Simulation summary

rev-vdW-DF2 run on PtScSb (F-43m), lattice parameters set to ScNiSb values finished: CBM effective mass = 1.12 mₑ
LAK run on rutile SnO₂ finished: CBM effective mass = 0.21 mₑ [measured: electron mass = 0.3 m_e (density-of-states)]
r²SCAN run on W2MoO9 (Cmmm), -4.5% biaxial strain in the (010) plane (remark: doubtful) finished: CBM effective mass = 0.24 mₑ
r²SCAN run on Ti₂PbSrO₆ (P4/mmm) (remark: doubtful) finished: CBM effective mass = 0.67 mₑ
r²SCAN run on SrAgSH (P4/nmm), on the lattice of SrAgSF finished: CBM effective mass = 0.30 mₑ
GLLB-SC run on AuK₂As (Cmcm), (001) biaxial strain, ε = -2% finished: CBM effective mass = 0.39 mₑ
GGA-PBEsol run on Ti₂PbBaO₆ (I4mm), (001) biaxial strain, ε = +0.8% (remark: doubtful) finished: CBM effective mass = 0.67 mₑ
rev-vdW-DF2 run on BaSrHf2O6 (P4/mmm), -2.4% uniaxial strain along [001] finished: CBM effective mass = 0.45 mₑ
GGA-PBEsol run on ordered Sc₀.₅In₀.₅N (P3m1), under 5 GPa finished: CBM effective mass = 0.21 mₑ
GGA-PBE run on NbTaSe₂S₂I₄, atomically thin sheet, uniaxially strained in-plane by +3%, normal to a shortest lattice vector (remark: doubtful) finished: CBM effective mass = 1.09 mₑ
LDA+SOC run on ordered AlP₀.₇₅As₀.₂₅ (P-4m2), under biaxial strain of +2.25% in the (001) plane, other dimensions fixed (remark: doubtful) finished: CBM effective mass = 0.34 mₑ
SCAN run on Al₂B₂N₃P (Pmm2), under 1 GPa finished: CBM effective mass = 0.45 mₑ
DFT-LDA run on TiZrPb₂O₆ (Pmm2), (100) biaxial strain, ε = -2.25% finished: CBM effective mass = 0.29 mₑ
optB88-vdW run on ordered Hf₀.₅Zr₀.₅O₂ (I4₁/a), under uniaxial strain of +1.6% in the [001] direction, other dimensions fixed finished: CBM effective mass = 0.88 mₑ
DFT-LDA run on AsSbSe₂Te (R3m) (remark: doubtful: the gap is so narrow that the bands may be inverted) finished: CBM effective mass = 0.16 mₑ
WC run on La2YAlO6 (P3m1) finished: CBM effective mass = 0.60 mₑ